Within optB88-vdW//rev-vdW-DF2, *CH3CNHCH → *CH3CNCH + *H over Ir(111) (remark: not checked against measurements) is found to have a reaction energy (each species adsorbed separately) of 0.60 eV.
the gas-phase abstraction Ir(MeCp)(chd) + Cl → Ir(cyclo[C(CH2)CHCHCHCH])(chd) + HCl (chd: 1,3-cyclohexadiene) was studied in PBE0-D3(BJ)//ωB97X-D3(BJ) (remark: the same calculation in ωB97M-V missed its lab check on transition metals' reaction enthalpies), where its reaction enthalpy at 298 K equals -51.2 kJ/mol.
the reaction 2 Ni(EtCp)2(g) + SiCl4(g) + 4 H2(g) → Ni2Si(s) + 4 EtCpH(g) + 4 HCl(g) (EtCpH: 1-ethylcyclopentadiene) was studied in RPBE//rev-vdW-DF2 (remark: this method missed its lab check, putting depositions too far uphill), where its electronic reaction energy equals -1.03 eV, its reaction free energy with each gas at 1 bar (200 °C) equals -1.81 eV, its reaction free energy with each gas at 1 bar (300 °C) equals -2.03 eV and its reaction free energy with each gas at 1 bar (400 °C) equals -2.24 eV.
Within r2SCAN-D4//ωB97X-D3(BJ), cleavage of the NiF2–F bond in gas-phase NiF3 (remark: not checked against measurements) is found to have a bond dissociation energy at 0 K of 2.51 eV.
Si on Al's site next to a vacancy of O in α-Al2O3 (R-3c) (charge 0, spin 1/2, about C1 symmetry, nucleus: Al with 5 O at 1.85 to 2.00 Å, 3.48 Å from the atom with the most spin) was studied in DD-PBE0 on HSE06 geometries (remark: this charge is never the stable one; the isotropic part lacks core polarization), where its isotropic ²⁷Al hyperfine coupling a equals 262 MHz and its axial ²⁷Al hyperfine coupling b (A∥ = a + 2b) equals 15.6 MHz.
Within RPBE//r2SCAN+rVV10, the reaction Ga* + 3 F* + H(Me2amd)(g) → Ga vacancy + GaF2(Me2amd)(g) + HF(g) (Me2amd = N,N'-dimethylacetamidinate) at a top Ga atom (originally bonded to 3 F and 2 O) on fluorinated β-Ga2O3(010) with 11.6×10¹⁴ F/cm² (surface unit cell of 1.37 nm²) (remark: r2SCAN+rVV10 missed its lab check on which materials etch; the surface is metastable, as it has a lower form) is found to have an overall reaction energy per atom removed of 1.70 eV.
Within LAK on r2SCAN geometries, a Ga atom (bonded to 4 O at 1.82 to 1.86 Å) in amorphous In-Ga-Zn oxide (In:Ga:Zn = 1:3:2) (defect-free, quenched sample 5) (remark: such values missed their lab check; a learned potential made the glass) is found to have a quadrupole coupling C_Q of ⁷¹Ga of 16.3 MHz.
Within HSE06, Ta on Al's site in wurtzite AlN (P63mc) (remark: spin-orbit coupling matters here, and is left out; less sure for a partly filled d or f shell; the host's gap may be too narrow) is found to have a transition level above valence band (+2/+1) of 3.34 eV, a transition level below conduction band (+2/+1) of 2.26 eV, a transition level above valence band (+1/0) of 4.03 eV, a transition level below conduction band (+1/0) of 1.57 eV, a transition level above valence band (0/-1) of 5.23 eV and a transition level below conduction band (0/-1) of 0.37 eV.